First-principles data

We ran r2SCAN+rVV10 on a cluster of 4 Ta atoms on bare CoSi2(111) ending in Si-Co-Si (lowest in energy among the heaped or upright isomers) and found that its closest Ta···Ta contact within the cluster is 2.65 Å, its nearest-neighbor distance to a surface Si atom is 2.53 Å, its Bader net charge on the supported cluster (positive = electron-deficient) is 2.62 e, its total Hirshfeld spin moment of the cluster is 2.2 Bohr magnetons and its metal–support adhesion energy of the whole cluster, with the free cluster held in its adsorbed shape (positive if bound) is 16.72 eV.